Compound & System & Theory & Remark & Transition level above valence band of amorphous Al2O3 (+1/0) [eV] \\
\hline
O vacancy in the vicinity of the a-SiO2/a-Al2O3 interface & layer: amorphous Al2O3, distance from interface 1: 2.6 Å, bonded atoms: 3 Al & TASK & one site in one model; the same calculation in HSE06 missed its lab check & 3.44 \\